Simulation summary

| formula | system | method | remark | binding energy of the Cu 2p3/2 photoemission line (zero at the Fermi level, calibrated using one measured line) [eV] | ΔBE(Cu 2p3/2) vs. the substrate peak [eV] |
|---|---|---|---|---|---|
| bare Cu(111) | surface Cu atom (bonded to 9 Cu, and to Cl of the adsorbate; 0.1 Å above the adsorbate-free surface's top heavy atom; one of 6 alike) beside reacted GaCl3 (split into ClGa (on Cu) and 2 × Cl (on Cu)), coverage 1.14 per nm² | PBEsol ΔSCF on r2SCAN+rVV10 geometries | its lab check passed, but had no case like this; other products may be lower | 932.57 | -0.24 |